First-principles data

[r2SCAN+rVV10] cubic Cs₂TlSbCl₆ (Fm3̄m): calculated VBM–CBM gap = 1.52 eV